| Crystal | Symmetry | Case | Functional | Remark | Result |
|---|---|---|---|---|---|
| InO$_6$SbSr$_2$ | P2$_1$/c, #14 | neutral In antisite on the Sb site, 40-atom supercell | DFT-PBEsol | doubtful: the moment doesn't fit the electron count, so bands are partly filled on this k-mesh | net spin moment of the cell 1.762 μB; largest spin moment on one atom 0.184 μB |
| RhS$_3$Sb | - | Ni-for-Rh substitution in a sheet, site fraction 1/8 | DFT-r2SCAN | doubtful: the moment doesn't fit the electron count, so bands are partly filled on this k-mesh | net spin moment of the cell 1.5 μB; largest spin moment on one atom 1.347 μB |
| α-N$_4$Si$_3$ | - | In-for-Si substitution (site 2 of 2), site fraction 1/12 | DFT-HSE06 | - | net spin moment of the cell 1 μB; largest spin moment on one atom 0.224 μB |
| CdCu$_2$S$_2$Se$_2$Si | C2, #5 | Ga-for-Cd substitution, site fraction 1/4 | DD-r2SCANH | doubtful | net spin moment of the cell 0.500 μB; largest spin moment on one atom 0.139 μB |
| B$_2$O$_6$PbSr | R$\bar{3}$, #148 | neutral Sr vacancy, 40-atom supercell | LMBJ | - | net spin moment of the cell 2 μB; largest spin moment on one atom 0.254 μB |
| Cu$_2$Li$_2$O$_6$Te | C2/m, #12 | Cd-for-Li substitution, site fraction 1/8 | DFT-r2SCAN | doubtful | net spin moment of the cell 0.064 μB; largest spin moment on one atom 0.619 μB |
| AgGeRhS$_4$ | Imma, #74 | neutral Rh vacancy, 28-atom supercell | DFT-r2SCAN | doubtful: the moment doesn't fit the electron count, so bands are partly filled on this k-mesh | net spin moment of the cell 2.266 μB; largest spin moment on one atom 0.233 μB |
| Cs2PbCl2At2 | I4/mmm | neutral H interstitial, 35-atom cell | DFT-PBEsol | - | net spin moment of the cell 1 μB; largest spin moment on one atom 0.711 μB |
| tetragonal O$_3$W | P4/ncc, #130 | Ce-for-W substitution, doped with 25% cerium | LDA+U | doubtful | net spin moment of the cell 0.000 μB |
| Ga$_2$S$_2$Te | I4$_1$md, #109 | Sb-for-Te substitution, site fraction 1/8 | DFT-PBEsol | - | net spin moment of the cell 1 μB; largest spin moment on one atom 0.348 μB |
| AsF$_5$Fr$_2$O | I4mm, #107 | neutral As vacancy, 36-atom supercell | v2-sregTM | - | net spin moment of the cell 1 μB; largest spin moment on one atom 0.208 μB |
| TiGeO4 | Pmmm | N substituting for O (next to 3 Ge), 12.5% N | AM05 | - | net spin moment of the cell 1 μB; largest spin moment on one atom 0.567 μB |
| B$_2$CuO$_6$Sn | P$\bar{1}$, #2 | neutral O vacancy (site 2 of 3), 30-atom supercell | AK13 | - | net spin moment of the cell 1 μB; largest spin moment on one atom 0.490 μB |
| F$_6$MgSn | R$\bar{3}$, #148 | Bi-for-Sn substitution, site fraction 1/4 | HLE16 | - | net spin moment of the cell 0.997 μB |
| Cr$_5$CsS$_8$ | C2/m, #12 | Cl-for-S substitution (site 1 of 4), doped with 12.5% chlorine | DFT-r2SCAN | not the ground state | net spin moment of the cell 16 μB; largest spin moment on one atom 3.213 μB |
| O$_6$OsRa$_2$Y | Fm$\bar{3}$m, #225 | N-for-O substitution, site fraction 1/18 | r2SCAN+D3(BJ) | not the ground state | net spin moment of the cell 6 μB; largest spin moment on one atom 1.550 μB |
| F$_6$MoSr | P312, #149 | Lu-for-Sr substitution, site fraction 1/6 | DFT-PBEsol | - | net spin moment of the cell 13 μB; largest spin moment on one atom 1.315 μB |
| ordered In$_{0.125}$Ga$_{0.375}$Al$_{0.5}$P | R3m, #160 | neutral P vacancy (site 8 of 8), 48-atom supercell | TASK | doubtful | net spin moment of the cell 1 μB |
| cinnabar-type HgSe | - | Re-for-Hg substitution, site fraction 1/12 | DFT-HSE06 | - | net spin moment of the cell 1 μB; largest spin moment on one atom 0.996 μB |
| Mg$_3$MoO$_6$ | R$\bar{3}$, #148 | Ta-for-Mo substitution (site 1 of 2), site fraction 1/4 | DFT-r2SCAN | - | net spin moment of the cell 1 μB; largest spin moment on one atom 0.079 μB |
| MnNa$_2$O$_4$Sn | P2/m, #10 | neutral Mn vacancy, 32-atom supercell | DFT-HSE06 | - | net spin moment of the cell 13 μB; largest spin moment on one atom 4.541 μB |
| BaLiP | P$\bar{6}$m2, #187 | La-for-Ba substitution, site fraction 1/8 | TM | doubtful: the moment doesn't fit the electron count, so bands are partly filled on this k-mesh | net spin moment of the cell 0.778 μB; largest spin moment on one atom 0.100 μB |
| ordered In$_{0.25}$Ga$_{0.75}$Se | Pmm2, #25 | Sb-for-Se substitution (site 2 of 4), site fraction 1/16 | r2SCAN+rVV10 | doubtful | net spin moment of the cell 0.188 μB; largest spin moment on one atom 0.052 μB |
| ordered InSe$_{0.5}$S$_{0.5}$ | - | neutral In vacancy (next to 1 In, 2 S and 1 Se) in a sheet, 32-atom supercell | DFT-r2SCAN | - | net spin moment of the cell 1 μB; largest spin moment on one atom 0.127 μB |